Computed values

rhombohedral KErO2 in R-3m, no. 166; r2SCAN meta-GGA; net moment: 0.75 μB per atom
tetragonal FeRh2In in P4/mmm, no. 123, collinear up-up-down state; DFT (PBEsol); net moment: 0.36 μB per atom
half-Heusler ErNiBi in F-43m, no. 216; DFT (PBEsol); net moment: 0.94 μB per atom
trigonal V3S2Te4 in P3m1, no. 156, at the lattice parameters of Nb3S2Te4; GAM; net moment: 0.36 μB per atom